First-principles data

hybrid DFT (HSE06) predicts that BrCeTe [Pnma, no. 62] has a calculated minimum direct band gap of 2.85 eV. DFT (r2SCAN) predicts that the (11-20) face of N24Ta7Zr9 [R3, no. 146] has a surface energy per unit area of 1.6 J/m^2. r²SCAN+rVV10 predicts that As6Ba9O25 [P1, no. 1] has a net magnetic moment μ of 0.0 μ_B/atom. r²SCAN+rVV10 gives BiLiSe2 [R-3m, no. 166] an enthalpy of formation of -0.8 eV/atom.